First-principles data

crystal; case; theory; remark; result
T-phase (P42/nmc) HfO2 (112) film with 8 layers of metal ions and vacuum on both sides; 1 O replaced with 1 NH per face per 36 Å² surface unit cell, indices based on a 3.6 × 3.6 × 5.2 Å unit cell; PBEsol on r2SCAN+rVV10 geometries; "not checked against measurements; it may have no barrier to the lower form; only metastable"; "surface energy (mean of both faces, relative to the crystal and free NH3 and H2O at 0 K) 2.0 J/m²; energy relative to the bulk monoclinic (P21/c) phase and free NH3 and H2O at 0 K 692.1 meV per cation"
bilayer of a-HfO2 on top of a-InGaZn4O7; "added N atom (bonded to 1 O at 1.51 Å, 1 Ga at 1.93 Å, 1 Zn at 2.14 Å and 1 Hf at 2.34 Å; 0.2 Å into the amorphous HfO2 from the interface) at an O vacancy with added N (charge +1; 0.2 Å into the amorphous HfO2 from the interface) in a stack"; PBEsol ΔSCF on HSE06 geometries; "atoms' shifts narrowly missed their lab check; one small model of the interface"; core-level N 1s binding energy (on a scale that puts the mean O 1s line of the amorphous HfO2 at 531 eV, calibrated to one measured line of each element) 399.66 eV
bare GaSb(110); "etch step *Ga + *SbH2 + HBr(g) → *Ga-Br + SbH3(g) (HBr turning SbH2 into SbH3; once the site has reacted with 2 HBr), 1.58 nm² cell"; HSE06-D3(BJ)//r2SCAN+rVV10; "not checked against measurements; a higher saddle may lie on the way; the barrier may be largely the molecule's release from another site; the saddle covers only a later part of the step; the saddle covers only part of the step"; reverse barrier (from the adsorbed products) 0.33 eV
a 6-layer stack of WS2 in AbA BcB CaC BcB AbA BcB stacking; sites lettered from the bottom, anions in capitals; optB86b-vdW; not checked against measurements; "valence band maximum relative to the vacuum above -5.299 eV; conduction band minimum relative to the vacuum above -4.225 eV"
α-cristobalite SiO2(101) with 4.9 single silanols per nm²; etch step (*NH)SiF2(CH3) + HF(g) + NH3(g) → *NH2 + NH3(g) + SiF3(CH3)(g) (HF breaking the last Si-N back bond, with NH3 as the proton's relay), 1.63 nm² cell; r2SCAN+rVV10; -; change in the cell's outward dipole (after the step, with any gaseous product gone, from the surface before the step) -0.04 e Å
amorphous In-Ga oxide (In:Ga = 1:2); O atom (neighbours Ga at 1.86 Å (which has 5 O), Ga at 1.89 Å (6 O), Ga at 1.94 Å (5 O)), defect-free, quenched sample 2, 1 eV broadening, energy scale calibrated to ZnO's measured peak; LAK with a full core hole on r2SCAN geometries; "not checked against measurements; a learned potential made the glass"; "peak cross-section of the O K-edge absorption (1st of 3 peaks) 1.18 Mb; peak cross-section of the O K-edge absorption (2nd of 3 peaks) 1.03 Mb; peak cross-section of the O K-edge absorption (3rd of 3 peaks) 0.31 Mb"
a-InGaO (In:Ga = 1:1); "O atom (bonded to 2 In and 1 Ga; 3.48 Å from the defect) at an O vacancy with one H 2.6 Å away (charge -1; as H on metal; the missing O was bonded to 2 In and 1 Ga; the metals nearest to the vacant site are Ga at 1.6 Å, In at 1.9 Å, In at 2.0 Å, Ga at 3.6 Å and In at 3.7 Å)"; HSE06 on r2SCAN geometries; "such values missed their lab check; a learned potential made the glass; metals trap two of the electrons, and in HSE06 such forms are almost never as stable as charge +1"; quadrupole coupling C_Q of ¹⁷O 6.80 MHz
zinc blende AlN with Zn on 12.5% of the cation sites and Ge on 12.5% of the cation sites; stress-free, one quasi-random Al36Zn6Ge6N48 cell; DFT-r2SCAN; not checked against measurements; energy relative to the wurtzite phase -6.9 meV per formula unit
a-InZnO (In:Zn = 1:3); In atom (bonded to 5 O at 2.06 to 2.24 Å), undefected host, quenched structure no. 6; DFT-r2SCAN; "such values missed their lab check, which had only other elements; a learned potential made the glass"; "quadrupole coupling C_Q of ¹¹⁵In -220 MHz; field-gradient asymmetry η 0.69"
BF3* → BF2* + F* on Ir(100); -; optB88-vdW//rev-vdW-DF2; not checked against measurements; reaction energy (each species adsorbed separately) 0.49 eV
a regular As-As bond near the interface of Al2O3 on As-terminated GaAs(001); 1.0 Å into the GaAs from interface 1, the upper As-terminated (001) face of GaAs against Al2O3, total charge 0, reaction: among the atoms of As-As + HF, a step that breaks As-H and forms As-H; r2SCAN+rVV10; "one path at one site in one model; a more direct path may be much lower; not checked against measurements"; energy of the transition state relative to the neutral site alone and HF in the gas -0.64 eV
interstitial Pt in amorphous W50Si20N30; geometry-optimized from the largest cavities, site average; RPBE on r2SCAN geometries; "the same calculation in r2SCAN missed its lab check; a learned potential made the glass; single hops understate the barrier to diffusion"; "barrier of the easiest single hop 1.46 eV; solution energy at the easiest hop's saddle (against bulk Pt) 1.38 eV"